Crystal & System & Functional & Remark & Common logarithm of the forward reaction rate coefficient (per second, from the adsorbed state) at 250 °C \\
\hline
α-cristobalite SiO2(101) with 4.9 single silanols per nm² & reaction O-[C3H9Si]* + Ru(EtCp)2 → O-Ru(EtCp)* + [C3H9Si]EtCp (Ru(EtCp)2 = bis(ethylcyclopentadienyl)ruthenium) at a full inhibitor layer of (dimethylamino)trimethylsilane (bound by SiMe3(NMe2) + H* → SiC3H9* + C2H7N; 2.5 per nm²), 1.63 nm² cell, gas at 10 Pa & transition-state theory on HSE06-D3(BJ)//r2SCAN+rVV10 & not checked against measurements; from a constrained structure, not a true saddle; with estimated vibrations & -41.0 \\